Computed values

When a (010) surface slab of CaPb2Te3 (approx. thickness 10 Å, Zn instead of the outermost Ca) is calculated with SCAN+rVV10, the ionization potential is 4.72 eV.
When the (010) surface of BaZnO2 (space group Pna21) (7.3 Å film) is calculated with DFT (r2SCAN), the ionization potential is 4.16 eV.
When a sheet of ZrPt4S5Se5 (space group Cm) (2 layers) is calculated with rVV10 (remark: doubtful), the ionization potential is 5.53 eV.
When the (101) face of trirutile-type Li2GeF6 (8.1 Å slab) is calculated with hybrid DFT (HSE06), the ionization potential is 10.61 eV.
We ran HSE12 on the (100) surface of Cd3Zn3S4Se2 (space group C2) (12.1 Å film) and found that its ionization potential is 6.75 eV.
We ran DFT (r2SCAN) on the (001) face of monoclinic ZnAs2 (3.9 Å slab) and found that its ionization potential is 5.38 eV.
When the (110) face of chalcopyrite CuBSe2 (3.7 Å slab) is calculated with HISS, the ionization potential is 6.76 eV.
We ran HSEsol on a freestanding sheet of ordered In0.5Ga0.5S0.25Se0.75 (space group Pm) (2-layer slab) (remark: doubtful) and found that its ionization potential is 6.31 eV.
When a freestanding sheet of ScSe2 is calculated with r²SCAN+D3(BJ), the ionization potential is 6.36 eV.
When the (001) surface of scheelite-type CsTcO4 (space group I41/a) (3.5 Å film) is calculated with hybrid DFT (HSE06) (remark: doubtful), the ionization potential is 8.52 eV.
We ran hybrid DFT (HSE06) on the (010) face of ErSeO3Cl (space group Pnma) (6.9 Å slab) and found that its ionization potential is 8.23 eV.
We ran DFT (r2SCAN) on the (100) face of KCO2H (space group Cmcm) (5.8 Å slab) and found that its ionization potential is 7.20 eV.